Crystal; Space group; Theory; ΔH_f [eV per atom]
MgZn2Al2O6; R3m; SevenNet-l3i5 (machine-learned potential); -2.30